Calculated properties

Crystal & Symmetry & Case & Functional & Remark & Result \\
\hline
Ta2Cu & #123 & - & PET-OMat-S (machine-learned potential) & - & arithmetic mean of the Voigt and Reuss shear moduli 37.21 GPa; polycrystalline Young's modulus (Hill) 103.8 GPa; elastic constant C11 209.9 GPa; elastic constant C12 153.8 GPa; elastic constant C13 136.6 GPa; elastic constant C33 209.7 GPa \\
Ca2FeSbO6 & #11 & - & GGA-PBEsol & not the ground state & calculated energy band gap 0.0 eV \\
MoReS3Se & #156 & +0.5% biaxial strain in the (0001) plane & DFT-LDA & - & density of states N(E) averaged over approximately E_F ± 0.2 eV 0.427 states/eV per atom \\
B2 ScAg & #221 & - & GGA-PBE & without LO-TO splitting & top zone-centre optical mode 158 cm⁻¹ \\